First-principles data

| compound | space group | case | theory | remark | result |
|---|---|---|---|---|---|
| a-GeO$_2$ | - | one NH3 molecule | transition-state theory on r2SCAN+rVV10 | not checked against measurements; a learned potential made the glass; may hold only below about 10^-8 Pa; uncertain by an order of magnitude or more; a real film may be far more permeable; in some cells a lower path may be missing, or one of the path's saddles is unconfirmed, so the barrier may be too low | decadic logarithm of the gas permeability coefficient in mol/(m s Pa), low-concentration limit, 25 °C, median of 5 model cells -18.8 |
| amorphous In-Zn oxide (In:Zn = 1:5) | - | Zn atom (neighbours O at 1.93, 1.94 and 2.02 Å; H at 1.71 Å; nearest metal Zn at 2.73 Å; 1.71 Å from the defect) at an O vacancy holding one H (charge +1; as H on metal; the missing O was bonded to 4 Zn; nearest metals Zn at 1.9 Å, Zn at 2.0 Å, Zn at 2.1 Å, Zn at 2.1 Å and Zn at 3.5 Å) | HSE06 ΔSCF on r2SCAN geometries | not checked against measurements; a learned potential made the glass; without the cell's charged background, about 0.2 eV higher per unit of positive charge | Zn 2p core-level binding energy shift relative to the Zn average in the defect-free film 0.22 eV |
| monoclinic ZrO2 | P21/c | Cl on O's site next to interstitial H, charge +1, spin 1/2, on the O site with 3 Zr at a mean 2.09 Å, about C1 symmetry, nucleus: O with 4 Zr at 2.11 to 2.30 Å, 2.11 Å from the atom with the most spin | r2SCAN on HSE06 geometries | this charge is never the stable one | nuclear quadrupole coupling constant of ¹⁷O -0.47 MHz; Voronoi spin population of the atom 0.071 electrons |
| ordered Mg$_{0.5}$Zn$_{0.5}$Se | P-4m2, tetragonal | Ar$_\text{i}$, ordered phase of the alloy | HSE06 | the carriers may be the host's own; a lower state may be missing; the host's gap may be too narrow; this method missed its lab check | (2+/0) thermodynamic transition level above the valence band edge 0.75 eV; (2+/0) thermodynamic transition level below the conduction band edge 2.19 eV |
| amorphous In$_2$O$_3$ | - | O atom (bonded to 3 In; 2.75 Å from the defect) (the higher in coupling of 2 such) at interstitial H (charge -1; as H on metal; nearest metals In at 2.1 Å, In at 2.2 Å, In at 2.4 Å, In at 2.5 Å and In at 3.2 Å) | HSE06 on r2SCAN geometries | such values missed their lab check; a learned potential made the glass; usually not the lowest form at this charge; includes a lasting rearrangement of the glass | ¹⁷O quadrupole coupling constant (C_Q) 6.05 MHz |
| amorphous In-Zn-O with In:Zn = 1:2 | - | O atom (bonded to 4 Zn; to 3 Zn without the defect; 3.94 Å from the defect) at an O vacancy with one H 4.2 Å away (charge -1; as H on metal; the missing O was bonded to 2 In and 2 Zn; the metals nearest to the vacant site are In at 1.6 Å, Zn at 2.0 Å, Zn at 2.5 Å, In at 3.1 Å and Zn at 3.3 Å) | r2SCAN | not checked against measurements; a learned potential made the glass; it may ionize in a larger cell; metals trap two of the electrons, and in HSE06 such forms are almost never as stable as charge +1; without the cell's charged background, about 0.2 eV higher per unit of positive charge; with the core hole its sign may differ | O 1s BE shift (initial state only) vs. mean O BE of the defect-free film -0.12 eV; change in the atom's initial-state O 1s binding energy on introducing the defect 0.27 eV |
| anti-aligned bilayer CdI$_2$ under interlayer sliding (initial stacking AbC AcB, final stacking AbC BaC) | - | registry given bottom first, anions in caps | optB86b-vdW | not checked against measurements | unit-cell parameter frozen at the single-layer value 4.231 Å; change in the potential step ΔV = V(vacuum above) − V(vacuum below) -14.3 mV; switchable 2D polarisation (half the magnitude of the change in vertical dipole per unit area) 0.063 pC/m; 2D elastic stiffness constant C$_{11}$ of the monolayer 28.1 N/m; 2D elastic stiffness constant C$_{12}$ of the monolayer 9.1 N/m |
| amorphous SiO$_2$ surface model (OH coverage = 4.1 nm⁻²) | - | loss peak (mostly the O-H stretch of hydrogen-bonded OH bonded to Si) in the infrared difference spectrum (after less before, reacting groups only, field normal to the surface, 20 cm-1 line width) of the step O-H* + O-MoCl4* → (O)2MoCl3* + HCl (earlier: MoCl5 binds at O-H and loses Cl as HCl), slab model with a cell area of 1.5 nm² | r2SCAN+rVV10 | not checked against measurements; one small patch, and a learned potential made the glass; the product may have lower forms | infrared (IR) absorption intensity lost per simulation cell, as for one line of the same height 120 km/mol |
| amorphous oxide with a metal composition of In:Ga:Zn = 1:4:1 | - | Ga atom (bonded to 4 O; 3.92 Å from the defect) at an O vacancy holding one H (charge +1; as H on metal; the missing O was bonded to 3 Ga; nearest metals Ga at 1.8 Å, Ga at 2.0 Å, Ga at 2.5 Å, Ga at 3.4 Å and In at 3.6 Å) | r2SCAN | such values missed their lab check; a learned potential made the glass | ⁷¹Ga quadrupole coupling C_Q (eQV_zz/h) -17.7 MHz; EFG asymmetry parameter η 0.69 |
| unmodified cobalt (0001) | - | ordered monolayer of the sulfonic acid C10H5F17O3S (R-SO3H → RSO3* + ½ H2, R = 1H,1H,2H,2H-perfluorodecyl), areal density 3.81 nm⁻², 2-molecule supercell | rev-vdW-DF2 | not checked against measurements | per-molecule reaction energy ΔE$_r$ (from the uncoated surface and gaseous reactant, ΔE$_r$ < 0 favorable) -2.00 eV; reaction energy per unit area relative to the uncoated surface and gas-phase molecules (negative = favorable) -7.6 eV/nm²; bare-surface work function Φ$_0$ 5.23 eV |
| single interstitial Sn atom in a-Ta$_3$N$_5$ | - | charge state +4, averaged over cells | r2SCAN | a learned potential made the glass | Bader atomic charge of Sn at the TS of the hop 2.08 e; M$_{tot}$ at the migration TS 0.0 Bohr magnetons; d$_{NN}$(Sn) at the migration transition state 1.97 Å; saddle-point strain energy of the amorphous network during migration 6.61 eV |
| 4H-carborundum | P6$_3$mc, hexagonal | H$_\text{i}$–Cl$_\text{C}$, hexagonal C site, spin moment 0 μB in charge state 0 and 1 μB in charge state -1 | HISS | a lower electronic state was found; depends on the cell's size; such values missed their lab check | energy released on relaxing charge state 0 from the equilibrium geometry of charge state -1 to its own 0.76 eV; electron–phonon coupling strength (Huang–Rhys factor) in charge state 0, from the geometry of charge state -1 13; effective vibrational quantum ħΩ at charge 0 along the generalized coordinate Q between charge states 0 and -1 54 meV; energy released on relaxing charge state -1 from the equilibrium geometry of charge state 0 to its own 0.60 eV; electron–phonon coupling strength (Huang–Rhys factor) in charge state -1, from the geometry of charge state 0 11; effective vibrational quantum ħΩ at charge -1 along the generalized coordinate Q between charge states 0 and -1 49 meV |
| Ga$_2$O$_3$ (gallium sesquioxide) | C2/m, monoclinic | β-Ga2O3 structure, b < c < a, β = 104°, uniaxial strain perpendicular to (010), in-plane lattice parameters fixed | RPBE | - | true stress at 1.2% elongation 3.41 GPa; true stress at 3% elongation 8.07 GPa; true stress at 6% elongation 14.6 GPa |
| N$_2$H$_4$* → 2 NH$_2$* on Pt(111) | - | - | harmonic transition-state theory on RPBE//rev-vdW-DF2 | only an estimate, as no saddle converged | lg(k$_{fwd}$/s⁻¹) at 200 °C 4.9; lg(k$_{fwd}$/s⁻¹) at 300 °C 6.2; lg(k$_{fwd}$/s⁻¹) at 400 °C 7.1; base-10 logarithm of the per-site reverse rate constant in s⁻¹ at 300 °C and unit coverages 3.8; base-10 logarithm of the reactive sticking coefficient at 300 °C -4.1 |
| AuAl$_2$ (gold dialuminide) | Fm-3m, cubic | suspended (111)-oriented film, 3.12 nm in thickness,, atomic layers: 27, termination: Al on Au (both surfaces), as-cut outer layer spacing: 0.87 Å | r2SCAN | this method missed its lab check on elements' work functions | work function Φ 4.45 eV |
| Hf(NH$_2$)Br$_4$* dissociation to Hf(NH$_2$)Br$_3$* + Br* on the HfN(100) surface exposing both Hf and N | - | - | RPBE//rev-vdW-DF2 | - | intrinsic activation energy of the surface step, from the adsorbed reactant 0.50 eV |
| ordered Ga$_{0.75}$Al$_{0.25}$P | P-43m, cubic | Gd$_\text{Ga}$, ordered phase of the alloy | HSE06 | - | Gd–P nearest-neighbour bond length for charge 0 2.64 Å; Gd off-site displacement, q = 0 0.05 Å |
| Co(CH$_3$N(CH$_2$)CH$_2$CH$_2$N(CH$_3$)CH$_3$)Cl$_2$* → CoCl$_2$* + CH$_3$N(CH$_2$)CH$_2$CH$_2$N(CH$_3$)CH$_3$* over the Co/Si-terminated CoSi$_2$ (110) surface | - | - | harmonic transition-state theory on optB88-vdW//rev-vdW-DF2 | the same calculation in rev-vdW-DF2 missed its lab check on barriers | lg(k$_{fwd}$/s⁻¹) at 200 °C 11.3; lg(k$_{fwd}$/s⁻¹) at 300 °C 11.9; lg(k$_{fwd}$/s⁻¹) at 400 °C 12.4; base-10 logarithm of the per-site reverse rate constant in s⁻¹ at 300 °C and unit coverages 11.7 |
| diamond cubic Si | Fd-3m | In on Si's site next to S on Si's site, charge 0, spin 1/2, about C3v symmetry, nucleus: Si with 4 Si at 2.35 to 2.36 Å, 5.86 Å from the atom with the most spin, mean of 3 alike | r2SCAN on HSE06 geometries | probably depends on the cell's size; the isotropic part lacks core polarization | ²⁹Si isotropic hyperfine coupling constant -16.3 MHz; ²⁹Si dipolar hyperfine coupling T (A∥ = a$_{iso}$ + 2T) -0.31 MHz |
| MeOH adsorbed on hydroxylated MgO(111), with 13.1 bridging OH per nm² | - | associative (non-dissociative) adsorption at 1.09 nm⁻² | r2SCAN+rVV10 | - | total Bader charge summed over the adsorbate atoms, net of nuclear charge -0.05 e; change in vacuum level on adsorption 0.57 eV |
| rhombohedral LaAlO3 | R-3c | N on O's site, net spin 0 μB at charge +3 and 1 μB at charge +2, in a metastable form at charge +2 | HISS | it has rearranged away from the named sites; one charge is never the lowest (negative U) | total mass-weighted distortion ΔQ (+3/+2) 3.37 amu^½ Å; maximum atomic displacement between charge states +3 and +2 0.31 Å |
| Ir(111) (clean surface) | - | C atom (in CH2O; bonded to 2 H and O, and to Ir of the surface) of the adsorbed product of the step OMe* → H2C=O* + H* (earlier: OMe is adsorbed alone), adsorbed at a surface density of 0.98 × 10¹⁴ per cm² | PBEsol ΔSCF on r2SCAN+rVV10 geometries | not checked against measurements; the product may have lower forms | core-level C 1s binding-energy shift (relative to C bonded to 3 H and O in gaseous MeOH, after adding the adsorbate-free surface's work function) -2.38 eV |
| reaction ScCp3* → Sc(cyclo[CCHCHCHCH])Cp2* + H* on Al/Sc-terminated Al3Sc(111) precovered with 2.5 (Cp) per nm² | - | periodic surface cell of 2.03 square nanometres | optB88-vdW//rev-vdW-DF2 | the same calculation in rev-vdW-DF2 missed its lab check on clean surfaces' barriers; the surface itself rearranges; only an estimate, as no saddle converged | change in apparent activation energy relative to the clean surface, both measured from the gas phase 0.17 eV |
| Ga segregated at the Σ9 (221)[1-10] symmetric tilt grain boundary in fcc Cu | - | solute coverage of one atom per 0.77 nm² | PBEsol | the same calculation in r2SCAN missed its lab check | min E$_{seg}$ vs. substitutional solute in bulk Cu (E$_{seg}$ < 0: segregation favored) -0.11 eV |